Calculated properties

1. substitutional S on the As site at the In$_{0.5}$Al$_{0.5}$As/In$_{0.5}$Ga$_{0.5}$As(001) interface, 0.72×10¹⁴ atoms/cm²: r²SCAN energy of segregation to the interface from within In$_{0.5}$Ga$_{0.5}$As 0.02 eV, energy of segregation to the interface from within In$_{0.5}$Al$_{0.5}$As -0.07 eV
2. interfacial nitrogen impurity on silicon lattice sites, CoSi$_{2}$(110) on Si(110), 1.59×10¹⁴ atoms/cm²: HSE06 (remark: another sort of site lies lower; the contact is strongly strained; a lone dopant may differ; an idealized interface; the same calculation in r2SCAN failed its lab check) energy of segregation from the silicon interior to the interface -1.03 eV
3. interfacial tin impurity on silicon lattice sites, NiSi$_{2}$(110) on Si(110), 0.8×10¹⁴ atoms/cm²: r²SCAN (remark: an idealized interface; this method failed its lab check) energy of segregation from the silicon interior to the interface -0.18 eV, energy of segregation to the interface from within NiSi$_{2}$ -0.78 eV, change in n-type Schottky barrier height (doped − undoped) -0.03 eV
4. Se in place of Ge at the interface of GaAs on Ge(001), 0.78×10¹⁴ per cm²: r²SCAN energy of segregation from the germanium interior to the interface -0.41 eV, band offset shift (GaAs − Ge) 0.19 eV
5. TiN(001) film on In$_{0.5}$Ga$_{0.5}$As(001) substrate, Te on the As site at the interface, 0.72×10¹⁴ atoms/cm²: r²SCAN (remark: the reference site may not be converged; an idealized interface; this method failed its lab check on Si and Ge) energy of segregation to the interface from within In$_{0.5}$Ga$_{0.5}$As -1.03 eV
6. Sn_Si at the NiSi(010)/Si(001) interface, 1.69×10¹⁴ atoms/cm²: HSE06 (remark: an idealized interface; the same calculation in r2SCAN failed its lab check) energy of segregation from the silicon interior to the interface -0.45 eV, energy of segregation to the interface from within NiSi -0.81 eV, partitioning energy (bulk NiSi minus bulk Si) 0.37 eV, change in n-type Schottky barrier height (doped − undoped) -0.05 eV
7. fluorine interstitial at the interface between CoSi$_{2}$(001) and Si$_{0.5}$Ge$_{0.5}$(001), 1.62×10¹⁴ atoms/cm²: r²SCAN (remark: another sort of site lies lower; the contact is strongly strained; a lone dopant may differ; an idealized interface; this method failed its lab check) energy of segregation to the interface from within Si$_{0.5}$Ge$_{0.5}$ -1.33 eV, energy of segregation to the interface from within CoSi$_{2}$ -2.40 eV, ΔE for solute transfer (bulk Si$_{0.5}$Ge$_{0.5}$ → bulk CoSi$_{2}$) 1.07 eV
8. B in place of Si at the interface of CoSi2(110) on Si(110), 1.59×10¹⁴ per cm²: r²SCAN (remark: another sort of site lies lower; the contact is strongly strained; the reference site may not be converged; an idealized interface; this method failed its lab check) energy of segregation from the silicon interior to the interface -0.59 eV, energy of segregation to the interface from within CoSi$_{2}$ -1.44 eV, partitioning energy (bulk CoSi$_{2}$ minus bulk Si) 0.85 eV
9. Al(001) contact on Si(001) with interfacial Si replaced by C, 1.69×10¹⁴ atoms/cm²: r²SCAN (remark: the contact is strongly strained; an idealized interface; this method failed its lab check) energy of segregation from the silicon interior to the interface -1.16 eV
10. type-A NiSi$_{2}$(111)/Si(111) contact with Zr dopant on the interfacial Ni site, 1.95×10¹⁴ atoms/cm²: r²SCAN (remark: another sort of site lies lower; an idealized interface; this method failed its lab check) energy of segregation to the interface from within NiSi$_{2}$ -0.98 eV, change in n-type Schottky barrier height (doped − undoped) -0.34 eV
11. substitutional Mn on the Ga site at the InAs/GaSb(001) interface, 1.33×10¹⁴ atoms/cm²: r²SCAN energy of segregation to the interface from within GaSb -0.02 eV
12. interstitial fluorine at the interface between C49-TiSi$_{2}$(021) and Si(110), 1.19×10¹⁴ atoms/cm²: r²SCAN (remark: another sort of site lies lower; the contact is strongly strained; an idealized interface; this method failed its lab check) energy of segregation from the silicon interior to the interface -2.42 eV, segregation energy from bulk C49-TiSi$_{2}$ -3.69 eV, E$_{seg}$(from bulk Si) − E$_{seg}$(from bulk C49-TiSi$_{2}$) 1.27 eV
13. Ge_Si at the ScSi(010)/Si(001) interface, 1.69×10¹⁴ atoms/cm²: HSE06 (remark: an idealized interface; the same calculation in r2SCAN failed its lab check) energy of segregation from the silicon interior to the interface -0.14 eV, energy of segregation to the interface from within ScSi -0.08 eV, partitioning energy (bulk ScSi minus bulk Si) -0.06 eV
14. Se in place of Sb at the interface of InAs on GaSb(001), 1.33×10¹⁴ per cm²: HSE06 energy of segregation to the interface from within GaSb -0.24 eV
15. P in place of Si at the interface of C49-TiSi2(131) on Si(111), 0.65×10¹⁴ per cm²: r²SCAN (remark: the reference site may not be converged; an idealized interface; this method failed its lab check) energy of segregation from the silicon interior to the interface -1.11 eV, segregation energy from bulk C49-TiSi$_{2}$ -0.96 eV
16. Te in place of As or P at the interface of In0.5Ga0.5As on InP(001), 1.43×10¹⁴ per cm²: HSE06 energy of segregation to the interface from within InP -0.12 eV, energy of segregation to the interface from within In$_{0.5}$Ga$_{0.5}$As 0.06 eV, ΔE for solute transfer (bulk InP → bulk In$_{0.5}$Ga$_{0.5}$As) -0.18 eV
17. interfacial B occupying Ga or In lattice sites in the In$_{0.5}$Ga$_{0.5}$As/InP(001) heterostructure, 1.43×10¹⁴ atoms/cm²: HSE06 energy of segregation to the interface from within InP -0.11 eV, energy of segregation to the interface from within In$_{0.5}$Ga$_{0.5}$As -0.13 eV, ΔE for solute transfer (bulk InP → bulk In$_{0.5}$Ga$_{0.5}$As) 0.02 eV, change in the band offsets of In$_{0.5}$Ga$_{0.5}$As relative to InP 0.00 eV
18. Sn-for-Si substitution at the TiSi$_{2}$(111)/Si(001) interface, TiSi$_{2}$ in the C54 phase, 1.12×10¹⁴ atoms/cm²: r²SCAN (remark: an idealized interface; this method failed its lab check) energy of segregation from the silicon interior to the interface -0.46 eV, interface segregation energy relative to bulk C54-TiSi$_{2}$ -1.25 eV, dopant redistribution energy from Si bulk into C54-TiSi$_{2}$ bulk 0.79 eV, change in n-type Schottky barrier height (doped − undoped) -0.01 eV
19. Sb_Si at the NiSi(101)/Si(111) interface, 1.95×10¹⁴ atoms/cm²: r²SCAN (remark: an idealized interface; this method failed its lab check) energy of segregation from the silicon interior to the interface -0.93 eV, energy of segregation to the interface from within NiSi -1.26 eV, partitioning energy (bulk NiSi minus bulk Si) 0.33 eV, change in n-type Schottky barrier height (doped − undoped) 0.02 eV
20. Zr in place of Ti at the interface of C49-TiSi2(010) on Si0.5Ge0.5(001), 1.62×10¹⁴ per cm²: r²SCAN (remark: an idealized interface; this method failed its lab check) segregation energy from bulk C49-TiSi$_{2}$ -0.42 eV, change in n-type Schottky barrier height (doped − undoped) -0.02 eV
21. scandium substitution for titanium at the TiSi(101)/Si(001) interface, 1.69×10¹⁴ atoms/cm²: HSE06 (remark: an idealized interface; the same calculation in r2SCAN failed its lab check) energy of segregation to the interface from within TiSi -0.15 eV, change in n-type Schottky barrier height (doped − undoped) -0.01 eV
22. boron occupying the germanium site at the interface of GaAs grown on (001)-oriented germanium, 1.55×10¹⁴ atoms/cm²: r²SCAN energy of segregation from the germanium interior to the interface -0.05 eV
23. As substituting for Si at the sevenfold-coordinated CoSi$_{2}$(001)/Si(001) interface, 1.69×10¹⁴ atoms/cm²: HSE06 (remark: the contact is strongly strained; the reference site may not be converged; an idealized interface; the same calculation in r2SCAN failed its lab check) energy of segregation from the silicon interior to the interface -0.68 eV, energy of segregation to the interface from within CoSi$_{2}$ -0.66 eV, partitioning energy (bulk CoSi$_{2}$ minus bulk Si) -0.02 eV
24. aluminum occupying the germanium site at the interface of GaAs grown on (001)-oriented germanium, 1.55×10¹⁴ atoms/cm²: r²SCAN energy of segregation from the germanium interior to the interface -0.70 eV
25. Se_Si at the TiSi(010)/Si(110) interface, 0.8×10¹⁴ atoms/cm²: r²SCAN (remark: the contact is strongly strained; an idealized interface; this method failed its lab check) energy of segregation from the silicon interior to the interface -2.36 eV, energy of segregation to the interface from within TiSi -1.70 eV
26. P_Si at the TiSi(010)/Si(110) interface, 1.59×10¹⁴ atoms/cm²: r²SCAN (remark: the contact is strongly strained; an idealized interface; this method failed its lab check) energy of segregation from the silicon interior to the interface -1.07 eV, energy of segregation to the interface from within TiSi -0.12 eV, partitioning energy (bulk TiSi minus bulk Si) -0.94 eV
27. Cl as an interstitial at the interface of In0.5Ga0.5As on InP(001), 1.43×10¹⁴ per cm²: HSE06 (remark: a nearly equal site gives another shift) energy of segregation to the interface from within In$_{0.5}$Ga$_{0.5}$As 0.16 eV, change in the band offsets of In$_{0.5}$Ga$_{0.5}$As relative to InP -0.10 eV
28. C_Si at the graded SiO$_{2}$/Si(111) interface, 1.95×10¹⁴ atoms/cm²: HSE06 (remark: an idealized interface; this method failed its lab check) energy of segregation from the silicon interior to the interface -0.37 eV, dopant-induced potential step at the SiO$_{2}$/Si interface (positive when SiO$_{2}$ bands rise relative to Si) -0.04 eV
29. interstitial H at the SiO$_{2}$/Si$_{0.5}$Ge$_{0.5}$(001) interface, 0.81×10¹⁴ atoms/cm²: r²SCAN (remark: another sort of site lies lower; a nearly equal site gives another shift; an idealized interface; this method failed its lab check) energy of segregation to the interface from within Si$_{0.5}$Ge$_{0.5}$ -0.23 eV, electron potential energy step due to the dopant, SiO$_{2}$ side minus Si$_{0.5}$Ge$_{0.5}$ side -0.10 eV
30. Ge substituting for Si at the SiO$_{2}$/4H-SiC(0001) interface, 1.74×10¹⁴ atoms/cm²: HSE06 (remark: an idealized interface; this method failed its lab check) impurity segregation energy at the interface with respect to the 4H-SiC bulk -0.12 eV, electron potential energy step due to the dopant, SiO$_{2}$ side minus SiC side -0.02 eV
31. Ga-for-Si substitution at the TiSi$_{2}$(010)/Si(001) interface, TiSi$_{2}$ in the C54 phase, 1.35×10¹⁴ atoms/cm²: HSE06 (remark: the contact is strongly strained; the reference site may not be converged; an idealized interface; the same calculation in r2SCAN failed its lab check) energy of segregation from the silicon interior to the interface -1.43 eV, interface segregation energy relative to bulk C54-TiSi$_{2}$ -0.87 eV, dopant redistribution energy from Si bulk into C54-TiSi$_{2}$ bulk -0.56 eV
32. In_Ge at the NiGe(101)/Ge(111) interface, 0.9×10¹⁴ atoms/cm²: r²SCAN (remark: an idealized interface; this method failed its lab check) energy of segregation from the germanium interior to the interface -1.08 eV, energy of segregation to the interface from within NiGe -0.72 eV